First-principles data

Formula	Space group	System	Theory	Remark	Result
bare (110)-oriented molybdenum surface	-	ordered monolayer of the carboxylic acid C8H8O2 (R-COOH → RCOO* + ½ H2, R = benzyl), Γ = 4.77 molecules nm⁻², 2/cell	BEEF-vdW on rev-vdW-DF2 geometries	not checked against measurements	work function of the uncoated surface 4.78 eV
(0001) face of beta-Si3N4 carrying 6.0 NH2 sites and 6.0 NH sites per nm²	-	band of the antisymmetric N-H stretch of hydrogen-bonded NH2 bonded to Hf and Si (one mode per cell) at the reacting site before the step N-HfCl3* + N2H4 → N-HfCl2(NHNH2)* + HCl (earlier: HfCl4 binds at N-H and loses Cl as HCl), cell area 1.5 nm²	r2SCAN+rVV10	such values missed their lab check in r2SCAN+rVV10	harmonic wavenumber 3468 cm-1; harmonic wavenumber with D in place of H 2549 cm-1
bare TiN(100)	-	band of the Mo-O stretch of O bonded to Mo and Ti (the higher in wavenumber of 2 such; one mode per cell) at the reacting site after the step MoO2Cl2 → MoO2Cl* + Cl*, cell area 1.2 nm²	r2SCAN+rVV10	such values missed their lab check in r2SCAN+rVV10; the product may have lower forms	harmonic wavenumber 809 cm-1
tungsten silicide	I4/mmm, #139	solute Ge atoms, Δμi ≤ 0 and vacancy E_f ≥ 0 as the only bounds on the rich limits, no limits from other compounds	optB86b-vdW on r2SCAN geometries	not checked against measurements; may not be converged with the cell's size; this route is in doubt	equilibrium activation energy of diffusion as an interstitial, from its most stable site (W-rich) 8.45 eV; equilibrium activation energy of diffusion as an interstitial, from its most stable site (Si-rich) 7.99 eV
α-cristobalite SiO2(101) surface with 4.9 single silanol groups per nm²	-	band of the O-H stretch of hydrogen-bonded OH bonded to Si (mixed with the O-H stretch of hydrogen-bonded OH bonded to Ge; the lower in wavenumber of 2 such; one mode per cell) at the reacting site before the step Ge-O-H* + Hf(NMe2)4 → Ge-O-Hf(NMe2)3* + HNMe2 (earlier: GeCl4 binds at O-H and loses Cl as HCl, then H2O replaces the grafted group's Cl with OH, releasing HCl (three times)), cell area 1.6 nm²	rev-vdW-DF2	-	mean length of the stretching bonds 0.993 Å
a-Ga-Zn-O (cation ratio Ga:Zn = 1:1)	-	O atom (of a hydroxyl; neighbours Ga at 1.87 Å (which has 4 O), Zn at 2.10 Å (4 O); H at 0.961 Å; 0.96 Å from the defect) at interstitial H (charge -1; as a hydroxyl; nearest metals Ga at 2.4 Å, Ga at 2.6 Å, Zn at 2.7 Å, Ga at 2.8 Å and Ga at 2.8 Å)	r2SCAN meta-GGA	not checked against measurements; a learned potential made the glass; metals trap two of the electrons; without the cell's charged background, about 0.2 eV higher per unit of positive charge; with the core hole its sign may differ	initial-state O 1s binding-energy shift (relative to its element's mean in the defect-free film) 0.89 eV; initial-state O 1s binding-energy shift (relative to the same atom without the defect) 1.35 eV
ZB indium monophosphide	-	native phosphorus interstitial (P_i), charge +3, Td symmetry, local vibrational mode: the 2nd highest of 2 found about its light atoms, mostly of atoms other than the defect's P, in a phonon gap	r2SCAN meta-GGA	further local modes may be missing; may depend on the cell's size and k-points	share of the mode's kinetic energy (on a P 2.38 Å from the defect's P, the highest in share of 3 such) 0.26; share of the mode's kinetic energy (on a P 2.38 Å from the defect's P, the 2nd highest in share of 3 such) 0.24; share of the mode's kinetic energy (on a P 2.38 Å from the defect's P, the 3rd highest in share of 3 such) 0.24; share of the mode's kinetic energy (on a P 2.37 Å from the defect's P) 0.21
rock-salt zirconium(III) nitride	-	complex formed by niobium substituting for zirconium and a vacancy on the zirconium sublattice (Nb_Zr–V_Zr), lowest-energy structure on the migration pathway	GGA-PBEsol	a rival form or path lies close; not checked against measurements	lowest principal value of the elastic dipole (positive if it expands the crystal) -9.8 eV; middle principal value of the elastic dipole (positive if it expands the crystal) -9.5 eV; highest principal value of the elastic dipole (positive if it expands the crystal) -9.5 eV
Si on the Hf sublattice paired with a missing O atom at the 180° ferroelectric domain wall on (100) in polar orthorhombic (Pca2₁) Hf0.5Zr0.5O2	-	tetragonal pattern inverted, polar layers in registry, alternating cation planes along c, charge state 0, defect components at fractional (0, 0, 0) and (0.25, -0.25, 0.25) of the non-polar parent, O site with 3-fold coordination, 51 Å² of wall area per defect, wall motion with oxygen crossing the cation plane	LDA on r2SCAN+rVV10 geometries	not checked against measurements	barrier for the same area of wall without the defect 0.138 eV
film of SiO2 on (110) Si0.75Ge0.25 fully strained to Si	-	Si atom (bonded to 4 O at 1.57 to 1.74 Å; 2.3 Å from the defect's centre; 2.3 Å into the amorphous SiO2 from the interface) at interstitial H (charge +1; 1.2 Å into the amorphous SiO2 from the interface) in a stack	HSE06 ΔSCF	atoms' shifts narrowly missed their lab check; one small model of the interface; the frozen core made Si's shifts 12% too large in test molecules	core-level Si 2p binding-energy shift (relative to the same atom without the defect) 1.40 eV
the reaction Ir(cyclo[CCH2CH2CHCHCH2CH2CH])(EtCp)* → Ir(EtCp)* + cyclo[CCH2CH2CHCHCH2CH2CH]* on Si-terminated IrSi(011) (axes b < a < c)	-	-	harmonic transition-state theory on r2SCAN+rVV10//rev-vdW-DF2	the same calculation in rev-vdW-DF2 missed its lab check on barriers; the barrier may be far too high, as the path may not begin at the reactant's lowest pose	log10 of the forward rate constant in s⁻¹ (200 °C) -1.6; log10 of the forward rate constant in s⁻¹ (300 °C) 1.0; log10 of the forward rate constant in s⁻¹ (400 °C) 2.9; log10 of the backward rate constant in s⁻¹ (300 °C, per site at unit coverages) -9.3
gas-phase protolysis Cu(hfac)(cod) + HI → Cu(cod)I + Hhfac	-	Hhfac: hexafluoroacetylacetone (enol), cod: 1,5-cyclooctadiene, hfac: hexafluoroacetylacetonate	ωB97X-D3(BJ)	-	Cu-O distance (reacting bond in the first reactant) 1.99 Å; Cu-O Mayer bond order (reacting bond in the first reactant) 0.80; Hirshfeld charge on the Cu in the first reactant 0.42 e; H-I distance (reacting bond in the second reactant) 1.61 Å; H-I Mayer bond order (reacting bond in the second reactant) 0.99
hexagonal lanthanum sesquioxide	-	scandium substituting for lanthanum (Sc_La), charge +1, spin 1/2, about Cs symmetry, nucleus: Sc with 4 O at 1.99 to 2.02 Å, part of the defect, 3.15 Å from the atom with the most spin	HSE06 hybrid DFT	not checked against measurements	quadrupole coupling eQVzz/h of ⁴⁵Sc -31.9 MHz; field-gradient asymmetry η 0.30
the aqueous cleavage of the Si-H bond of Si(SiH3)F2-H (a cluster model of silicon) by HF2⁻ with NH4⁺	-	3 further explicit waters, etchant at 1 mol/L, its parts already together, associative path	ωB97M-V/C-PCM//B3LYP-D4	this method missed its lab check; the change with temperature is unreliable	log10 of the Eyring rate per bond in s⁻¹ (80 °C, 1 mol/L of preassociated etchant) 5.1
gas-phase dissociation CoCp(vtms) → Co(vtms) + Cp	-	vtms: vinyltrimethylsilane	PBE0-D3(BJ)//ωB97X-D3(BJ)	not checked against measurements; a ground state's spin is unsure	bond dissociation energy at 0 K 4.00 eV
barium-doped Hf0.5Zr0.5O2 in the polar Pca2_1 phase, Ba on 3.12% of cation sites with compensating V_O on 1.56% of O sites	-	coherent with the (001) plane of the polar phase at +3% biaxial strain, in its own most stable orientation, one SQS supercell (Zr16Hf15BaO63)	DFT-LDA	not checked against measurements	shortest edge of the pseudocubic cell 4.904 Å; middle edge of the pseudocubic cell 5.149 Å; longest edge of the pseudocubic cell 5.374 Å